Simulation summary

compound, space group, system, functional, remark, result
Fe₅B₂Si, Fmmm, "Pb atom occupying a Fe lattice site (4-fold site), sublattice concentration 1/20", HSE06, doubtful, substitutional energy 6.05 eV
PdIn, Pm-3m, "Sn substituting for Pd, 1 in 16", PBEsol, -, electronic density of states near the Fermi level (within about 0.4 eV) 0.338 states/eV per atom
yttrium monocarbide, C2/m, "neutral H interstitial, supercell of 24 atoms", HSEsol, -, electronic density of states near the Fermi level (within about 0.4 eV) 0.383 states/eV per atom
WNi₃ intermetallic, P6₃/mmc, "(10-10) surface, 8.7 Å thick film", HSE06, -, work function Φ 4.79 eV